According to r2SCAN+rVV10, Sc-substituted wurtzite Zn₀.₆₇Mg₀.₃₃O (cation-site fraction 12.5%) with compensating cation vacancies (cation-site fraction 6.25%) (no applied stress, one SQS realization with cell contents Zn₂₃Mg₁₆Sc₆O₄₈) has a mean BEC of O perpendicular to c of -1.98 e and an average Born effective charge of O along the c axis of -2.09 e.